DFT results

1. MgTeO (R3, rhombohedral): DFT (PBE) harmonic mean of the directional hole effective masses 0.596 mₑ
2. K2PtC2 (P-3m1, trigonal): DFT-LDA lowest zone-centre optic mode frequency (negative when imaginary) 58.14 cm⁻¹